Computed values

| Crystal | Symmetry | System | Method | Result |
|---|---|---|---|---|
| scheelite SrWO₄ | I4₁/a | - | PET-OMAD-S (machine-learned potential) | Hill-averaged shear modulus GH 30.20 GPa; polycrystalline Young's modulus (Hill) 79.14 GPa; elastic constant C11 116.5 GPa; elastic constant C12 64.17 GPa; elastic constant C13 42.62 GPa; elastic constant C33 100.7 GPa |
| TaCuGa2 | P4/mmm | - | PBEsol | ΘD (elastic) 370.5 K |
| monoclinic K₂RbSc₃Te₆ | Cm | - | r2SCAN | mean nearest-neighbour (NN) distance of rubidium for a coordination number of 6 3.570 angstrom; mean nearest-neighbour (NN) distance of potassium for a coordination number of 6 3.549 angstrom |
| rhombohedral Mg₂In₂O₅ | R3m | - | PBEsol+D3(BJ) | cell volume per atom 13 A^3/atom |
| SrCaS2 | R-3m | +2% biaxial strain in the (10-10) plane | r2SCAN | (10-10) out-of-plane strain -1.284 % |
| tetragonal AgNi₂AlO₄ | I-42m | - | PET-OMat-S (machine-learned potential) | cell volume per atom 12 A^3/atom |
| orthorhombic CsRbLi₄P₂ | Pmm2 | - | r2SCAN | cell volume per atom 24 A^3/atom |
| orthorhombic V₂N | Pnnm | - | BLYP | electronic DOS in a window of about ±0.2 eV centered on the Fermi energy 0.642 states/eV per atom |
| hexagonal Y₃CuPd₂In₃ | P-6 | - | PET-MAD-S 1.6 (machine-learned potential) | cell volume per atom 22 A^3/atom |
| cubic SrCa₃O₄ | Pm-3m | biaxially strained by +3% in the (001) plane | vdW-DF-C09 | computed lowest direct bandgap 3.064 eV |
| cubic Hf₃TiZn₄ | Im-3m | - | SevenNet-l3i5 (machine-learned potential) | compression modulus 119 GPa |
| SrScAgS3 | Cmcm | - | HSE06 | lowest zone-centre optic mode frequency (negative when imaginary) 44.53 cm-1 |